First-principles data

Within GGA-PBEsol, cubic WMo7 (Fm-3m) is found to have a ΔHf of 0.44 eV per atom.